* bixbyite In2O3 [#206], Sc substitutional on In, C2-symmetric In site, charge +2, no free-carrier scattering, 1e20 defects/cm³: r²SCAN + T-matrix and Boltzmann transport (remark: this method missed its lab check on dopants that give free carriers; the defect's scattering is probably a little low) lattice thermal conductivity κ_L at 200 K 18.8 W m⁻¹ K⁻¹, lattice thermal conductivity κ_L at 400 K 8.78 W m⁻¹ K⁻¹, lattice thermal conductivity κ_L at 600 K 5.97 W m⁻¹ K⁻¹
* the reaction SiCl4* → SiCl3* + Cl* on Si-terminated tetragonal WSi2(112) precovered with 8.0 Cl per nm², 1.24 nm² cell: optB88-vdW//rev-vdW-DF2 (remark: the same calculation in rev-vdW-DF2 missed its lab check on clean surfaces' barriers; the surface itself rearranges; the layer has a lower arrangement that the search missed; the barrier may be too high, as the path starts above the reactants' lowest state; the layer rearranges into a higher form than its reference, and a lower one may exist; may include a further rebuilding of the surface) activation barrier relative to the adsorbed reactant 3.02 eV
* isolated slab of 6 cation layers cleaved from bulk rutile SnO2 (P42/mnm) along the (110) plane, 2×1 cell, bare, doped with 1 Zn for Sn and 1 O vacancy per 43 Å² cell, dopants in the outermost cation layer: PBEsol on r²SCAN+rVV10 geometries (remark: the same calculation in r2SCAN+rVV10 missed its lab check) Zn dopant segregation energy from the center of the film (negative favors segregation) -1.633 eV per Zn
* isolated slab of 6 cation layers cleaved from bulk rutile TiO2 (P42/mnm) along the (110) plane, 2×1 cell, bare, doped with 2 Al for Ti and 1 O vacancy per 38 Å² cell, dopants in the outermost cation layer: r²SCAN+rVV10 (remark: this method missed its lab check) E(Al in the given layer) − E(Al at the film center) -0.101 eV per Al
* borosilicate glass with a 4:15 molar ratio of boron to silicon (model composition Si30B8O72), one He atom, at one cell's lowest site, centred 3.18 Å from the nearest atom of the undisturbed glass, closest contact He to O 3.19 Å, at rest: r²SCAN+rVV10 (remark: the glass is a bond-switching model) net charge on the He atom by Bader partitioning -0.01 e, Δr_max of the host atoms 0.01 Å, deformation energy of the glass 0.00 eV
* diamond (C), pair made of substitutional Be and substitutional Be, charge +1, spin 1/2, about Cs symmetry, nucleus: Be with 6 C at 1.60 to 1.97 Å and 1 Be at 1.84 Å, part of the defect, 3.22 Å from the atom with the most spin: r²SCAN on HSE06 geometries isotropic hyperfine coupling constant for ⁹Be 0.69 MHz, ⁹Be dipolar HFC constant A_dip (A∥ = A_iso + 2A_dip) -1.02 MHz, ⁹Be nuclear quadrupolar coupling constant C_Q 1.70 MHz, net spin within the atom's Voronoi cell 0.020 electrons
* otherwise H-covered AlN(0001)-2×2 with N adatoms, reaction SiH3* + H* → SiH4(g) (recombinative desorption) at an adatom and the nearest rest atom (N-SiH3 and Al-H), 1.00 nm² cell: r²SCAN+rVV10 TS distance between the Si and H atoms that become bonded 1.54 Å, transition-state interatomic distance of the N–Si bond broken in the reaction 2.68 Å, transition-state interatomic distance of the Al–H bond broken in the reaction 2.04 Å, lower bound on the TS imaginary frequency 97 cm-1
* cleavage of N2O* into NO* and N* on the (111) face of rhodium predosed with 2.5 Me-amd per square nanometre, 1.57 nm² cell, Me-amd: N,N'-dimethylacetamidinate: RPBE//rev-vdW-DF2 (remark: not checked against measurements) reaction energy relative to isolated adsorbed species, without coadsorbate interactions -1.71 eV
* ZnO [#186], Hg replacing Zn at a mixed edge–screw threading dislocation with an a+c Burgers vector, Burgers vector 1/3⟨11-23⟩, line along [0001], glide plane (1-100), lowest core structure found, one defect per 10.4 Å of line: DFT (r2SCAN) nearest-neighbour distance of Hg in the bulk, charge state 0 2.23 Å, Löwdin atomic charge on Hg in the bulk (q = 0) 1.27 e, relaxation volume in the bulk, charge state 0 9.3 Å^3
* H/Ge(001)-(2×1), H-covered everywhere but the reaction site, reaction Sb(CH3)3(g) → Sb(CH3)2* + CH3* (dissociative adsorption) at the two atoms of one dimer (bare Ge and bare Ge), 2.56 nm² cell: r²SCAN+rVV10 (remark: not checked against measurements) energy of adsorption before reaction, with negative values for bound states -1.43 eV, reaction energy relative to the separated reactants, product at the best site found -2.38 eV
* GaAs, pair made of an As-site vacancy and a Se substitutional on As, net spin 1 μB at charge +1 and 0 μB at charge 0: DD-r²SCAN (remark: one charge is never the lowest (negative U); from an extrapolated curve; such values missed their lab check) E_rel (q = +1, from the q = 0 geometry) 0.47 eV
* Si3N4/Si(001), Si atom (bonded to 4 N at 1.72 to 1.78 Å; 2.7 Å from the defect's centre; 3.8 Å into the amorphous Si3N4 from the interface) at an N vacancy (charge +1; 1.6 Å into the amorphous Si3N4 from the interface) in a stack: HSE06 ΔSCF (remark: atoms' shifts narrowly missed their lab check; one small model of the interface; the frozen core made Si's shifts 12% too large in test molecules; includes this model's interface dipole) Si 2p binding energy minus its mean over interior atoms of the silicon without the defect 2.99 eV
* the reaction Si2H6* → 2 SiH3* on Ru/Si-terminated CsCl-type RuSi(110) precovered with 3.1 PF3 per nm², 0.97 nm² cell: RPBE//rev-vdW-DF2 (remark: an adsorbate has partly split; it may split as it lands; the barrier may be too low, as DFT didn't follow the whole path) activation barrier relative to the adsorbed reactant 0.90 eV
* gas-phase ligand exchange SiH2I2 + Al(N(CH3)2)3 → SiH2IN(CH3)2 + Al(N(CH3)2)2I: ωB97M-V//ωB97X-D3(BJ) (remark: not checked against measurements) 298 K activation enthalpy for the singlet channel measured from the separated-reactant asymptote -7.7 kJ mol⁻¹
* monoclinic ZrO2 [#14], pair made of a La substitutional on Zr and a C substitutional on O, in its lowest form at each charge: DFT (r2SCAN) (remark: its two charges lie on unlike sites or axes; not checked against measurements) E(0/3+) - E_VBM 2.24 eV, pressure coefficient of the energy separation from the VBM up to the (+3/0) level 20 meV/GPa, d(E_C − E_T)/dp, +3/0 level -19 meV/GPa
* O interstitial near the SiO2/Si3N4 interface, 5.8 Å into the amorphous SiO2 from interface 1, bonded to 1 O + 1 Si at charge 0, bonded to 2 Si at charge -2: HISS (remark: one site in one model; one charge is only metastable; the defect moves or rebonds away from this site; its depth differs with its charge; the same calculation in HSE06 missed its lab check) (-1/-2) charge transition level above the VBM of amorphous Si3N4 -0.02 eV
* CH3CHO(a) → CH3CO(a) + H(a) on the Pt(111) facet: harmonic transition-state theory on RPBE//rev-vdW-DF2 log10(k_rev/s⁻¹) at 300 °C, per site at unit coverages 2.3, log10 of the reactive sticking coefficient at 300 °C -9.5
* short-circuited TaC(111)/Ga0.67Sc0.33N(0001)/TaC(111) capacitor with a wurtzite film and Ta-terminated electrodes, 8 cation planes thick, ordered alloy with zigzag chains of the rarer cation, rock-salt TaC strained to fit the film, abrupt single-domain model, at the interface that the polarization points away from: r²SCAN+rVV10 (remark: not checked against measurements) interfacial separation (outermost film cations to first electrode plane) 2.65 Å, buckling of the first electrode layer 0.03 Å, area-normalized Bader charge of the adjacent half-electrode 4.06 e/nm², mean N Bader charge (outermost N sites of the film) -1.70 e, maximum height of the film's N atoms above its outermost cation plane 0.60 Å
* amorphous indium gallium zinc oxide with an atomic ratio of In:Ga:Zn = 2:1:3, O atom (bonded to 1 Ga and 3 Zn; 3.15 Å from the defect) at interstitial H (charge +1; as a hydroxyl; nearest metals In at 2.7 Å, In at 2.8 Å, Zn at 2.8 Å, Zn at 2.8 Å and Ga at 3.1 Å): DFT (r2SCAN) (remark: not checked against measurements; a learned potential made the glass; includes a lasting rearrangement of the glass; without the cell's charged background, about 0.2 eV higher per unit of positive charge; with the core hole its sign may differ) initial-state O 1s core-level binding energy shift relative to the O average in the defect-free film -0.10 eV, initial-state chemical shift of the O 1s XPS binding energy from the same atom's defect-free value -0.28 eV
* hydroxylated α-cristobalite SiO2(101) (single silanols, 4.9 OH/nm²), band of the bend of OH bonded to Si (mixed with the Si-O stretch of OH bonded to Si; motion of the slab's own bonds; 3 modes per cell) at the reacting site after the step O-H* + HfBr4 → O-HfBr3* + HBr, 1.6 nm² cell: rev-vdW-DF2 (remark: not checked against measurements; the product may have lower forms; less sure, as it couples to atoms that were held) integrated IR absorption intensity per cell, polarised along the surface normal 150 km/mol
* a-InGaO (In:Ga = 1:2), O atom (bonded to 1 In and 2 Ga; 3.08 Å from the defect) at an O vacancy holding two H (charge 0; as two H on metals; the missing O was bonded to 1 In and 2 Ga; nearest metals Ga at 2.0 Å, Ga at 2.2 Å, In at 2.3 Å, Ga at 2.8 Å and Ga at 3.5 Å): HSE06 on r²SCAN geometries (remark: such values missed their lab check; a learned potential made the glass; the sign means little, as η is near 1) nuclear quadrupole coupling constant C_Q of ¹⁷O 2.19 MHz
* vacancy-mediated diffusion of substitutional Nb paired with a vacancy on the Al sublattice along the Σ3 (112)[1-10] symmetric tilt boundary of CsCl-type IrAl: RPBE (remark: not checked against measurements; a path might leave an antisite behind) activation energy for migration along [1-10] 2.60 eV, migration barrier along the easiest direction, referenced to bulk -0.90 eV, migration barrier in the easiest direction minus the bulk's, plus the segregation energy -1.33 eV
* zinc-blende BP [F-43m], interstitial C, neutral: DFT (r2SCAN) C self-force constant along the softest principal axis 3.2 eV/Å², C self-force constant in the principal direction of intermediate stiffness 43.7 eV/Å², maximum principal value of the onsite force-constant tensor Φ_ii of the carbon atom 48.2 eV/Å²
* near-interface H interstitial in Al2O3/Si(001), 0.8 Å into the amorphous Al2O3 from interface 2, the lower (001) face of Si against Al2O3, bonded to 1 O at charge +1, bonded to 1 Si at charge -1: DFT (r2SCAN) (remark: one site in one model; one charge is only metastable; its depth differs with its charge; the same calculation in HSE06 missed its lab check) ε(+1/-1) − E_VBM, Si -0.10 eV